* Y5CuIn4 (P4/mmm), (110) surface, 4.9 Å film: hybrid DFT (HSE06) (remark: doubtful: it includes the strain energy of another functional's geometry) specific surface energy 0.9 J m-2
* YPSe₄, Sb_P center in a sheet, 1 of 6 replaced: TASK ionization potential 6.4 eV